r2SCAN meta-GGA gives a nearest-neighbor Bi(Ge)–Ga(Ge) pair in germanium-I (at the measured lattice, charge 0, atom: Ge with 1 Ga at 2.40 Å and 3 Ge at 2.44 Å, 2.4 Å from the defect) a QTAIM atomic charge of Ge in the ground state of -0.10 e and a defect-induced change in the Bader charge on germanium of -0.10 e. r2SCAN meta-GGA predicts that interstitial Ge in amorphous AlN (charge state +1, averaged over the lowest-energy site in each cell) (remark: a learned potential made the glass; charge or spin leaves the guest in some cells) has a Ge Bader charge of 0.52 e and a total magnetization of 1 μB. r2SCAN meta-GGA predicts that migration of the Ge interstitial in TaN (tantalum nitride) (space group P-6m2, no. 187) has a Q_Bader(Ge), lowest-energy state of -0.48 e, a local magnetic moment on Ge in the most stable configuration of 0 μB, a relaxation volume Ω_rel of the lowest-energy state of 23.0 Å3, a shortest Ge-N distance in the lowest-energy state of 1.88 Å and a shortest Ge-Ta distance in the lowest-energy state of 2.38 Å. r2SCAN meta-GGA predicts that Ge diffusion by exchange with a vacancy in TiSi2 (titanium disilicide) (space group Cmcm, no. 63) (substituting for Si, with an Si vacancy partner, cell setting a < c < b) has a net Bader charge of the Ge atom in the transition state of -0.54 e, a m_Ge at the TS of 0 μB, a saddle-point relaxation volume of -2.1 Å3, a closest Ge-Si contact in the saddle-point configuration of 2.52 Å and a closest Ge-Ti contact in the saddle-point configuration of 2.65 Å.